Computed values

hexagonal boron nitride, -2.4% biaxial strain in the (0001) plane
functional: MN15
theoretical band gap: 7.1 eV
measured: unstrained BN (hexagonal (α-BN), P63/mmc): band gap = 6.0 eV (approximate)

YPd$_{2}$Al (R$\bar{3}$m, rhombohedral)
functional: HSE06
density of states within about 0.2 eV of the Fermi level: 0.454 states/eV per atom
mean Fermi velocity: 6.878 10⁵ m/s

FeAlH6 (R-3)
functional: PET-OMat-S (machine-learned potential)
bulk modulus: 37 GPa

In7As5Sb2 (I-4m2)
functional: r2SCAN
lowest optical phonon at the zone centre (negative if imaginary): 31.60 cm⁻¹
mean lattice thermal conductivity at 300 K: 11.06 W/(m K)
lattice thermal conductivity across the c axis at 300 K: 12.62 W/(m K)
mean lattice thermal conductivity at 300 K with a single isotope of each element: 11.09 W/(m K)

Sr2Mo4Si3GeC2 (I4mm)
functional: vdW-DF-cx
remark: doubtful: it includes the strain energy of another functional's geometry
energy of formation: -0.3 eV per atom

NaLiTe (Pnma, orthorhombic)
functional: r2SCAN+SOC
energy of formation: -1.2 eV per atom

La$_{3}$SbBiAs (C2/c, monoclinic), at 1 GPa
functional: PET-MAD-S 1.6 (machine-learned potential)
volume: 33 Å³ per atom

Mg$_{5}$CdHfO$_{8}$ (Immm, orthorhombic)
functional: r2SCAN
volume: 11 Å³ per atom